First-principles data

formula, symmetry, functional, density of states within about 0.2 eV of the Fermi level [states/eV per atom]
SnCu6Rb2Ge, "R3m, no. 160", r2SCAN-L, 0.238
ZnNi2RuSc4, "R-3m, no. 166", r2SCAN+rVV10, 0.557